vdW-DF-cx gives orthorhombic Mn-Fe-Ni compound MnFe2Ni9 in No. 65 a net magnetic moment of 1.21 μB/atom.
GGA-PBE gives orthorhombic CuSiO3 in No. 72 a net magnetic moment of 0.20 μB/atom.
GGA-PBEsol predicts that hcp Co in P63/mmc (+1.2% biaxial strain in the (0001) plane) has a net magnetic moment of 1.59 μB/atom. In the lab, unstrained Co (P63/mmc) shows a saturation moment per atom of 1.72 μB (extrapolated to 0 K).
r²SCAN gives monoclinic VGaO2F2 in No. 15 a net magnetic moment of 0.33 μB/atom.
PBE+U predicts that Li3VO3 in Fmm2 has a net magnetic moment of 0.07 μB/atom.
GGA-PBEsol predicts that monoclinic titanium niobium vanadium oxide Ti2NbVO8 in No. 8 has a net magnetic moment of 0.16 μB/atom.
GGA-PBE gives rhombohedral lanthanum bismuth iron oxide LaBiFe2O6 in No. 146 a net magnetic moment of 0.00 μB/atom.
GGA-PBE predicts that tetragonal manganese iridium silicide Mn4IrSi7 in No. 119 has a net magnetic moment of 0.00 μB/atom.
DFT-LDA predicts that monoclinic tungsten manganese boride WMnB8 in No. 10 has a net magnetic moment of 0.06 μB/atom.
PBE+U predicts that monoclinic nickel zinc oxide Ni9Zn3O16 in No. 5 has a net magnetic moment of 0.07 μB/atom.
PBEsol0 gives orthorhombic Mg3FeSi2O8 in No. 26 ((001) in-plane biaxial strain of +2%) a net magnetic moment of 0.29 μB/atom.
vdW-DF-C09 gives tetragonal Co-Ni-Cu compound CoNiCu2 in No. 99 a net magnetic moment of 0.50 μB/atom.
r²SCAN predicts that monoclinic barium vanadium oxide Ba3V4O9 in No. 5 has a net magnetic moment of 0.50 μB/atom.
GGA-PBE predicts that Na2MnSnTe4 in Cm has a net magnetic moment of 0.44 μB/atom.
GGA-PBEsol gives tetragonal Re-Mn-Al-Sn compound ReMnAl2Sn2 in No. 115 a net magnetic moment of 0.44 μB/atom.
GGA-PBE predicts that L10 FePd in No. 123 (pressure: 7.5 GPa) has a net magnetic moment of 1.64 μB/atom. Experimentally, FePd (disordered fcc, Fm-3m) at ambient pressure has a saturation moment per atom of 1.5 μB (298 K, atomically disordered).
AM05 predicts that Mn2CoNi in Pmmm (-2% biaxial strain in the (001) plane) has a net magnetic moment of 0.00 μB/atom.
DFT-LDA gives rhombohedral hafnium zirconium chromium nitride Hf2ZrCr2N5 in No. 160 a net magnetic moment of 0.43 μB/atom.
PBE+U predicts that orthorhombic CdCrBO4 in No. 37 has a net magnetic moment of 0.43 μB/atom.
GGA-PBE predicts that VFeC in P3m1 (at 2 GPa) has a net magnetic moment of 0.36 μB/atom.
GGA-PBEsol predicts that a 2D form of nickel oxide NiO (uniaxially strained in-plane by -1.2%, normal to a shortest lattice vector) has a net magnetic moment of 0.52 μB/atom.
PBE+U gives triclinic strontium vanadium oxide SrV4O10 in No. 2 a net magnetic moment of 0.13 μB/atom.
r²SCAN predicts that orthorhombic Cd2MnSeTe2 in No. 44 has a net magnetic moment of 0.83 μB/atom.
r²SCAN+rVV10 predicts that monoclinic niobium vanadium oxide Nb3VO8 in No. 10 has a net magnetic moment of 0.25 μB/atom.